Calculated properties

Q: What does ωB97X-D3(BJ) give for the transition state of the gas-phase protolysis MoH2(EtCp)2 + CH3OH → MoH2(CH3O)(EtCp) + EtCpH (singlet path; EtCpH: 1-ethylcyclopentadiene)?
A: The magnitude of the imaginary frequency is 1272 cm-1 and the total Hirshfeld charge on the first reactant's atoms is 0.09 e.

Task: estimate the HSE06 result for Sr on Hf's site next to Zr on Hf's site in monoclinic HfO2 (P21/c) (charge -1, spin 1/2, about C1 symmetry, nucleus: Hf with 7 O at 1.97 to 2.28 Å, 2.1 Å from the atom with the most spin).
Answer: net spin on the atom (in its Voronoi cell) -0.012 electrons, net s spin on the atom (in its PAW sphere) -0.001 electrons and net d spin on the atom (in its PAW sphere) -0.012 electrons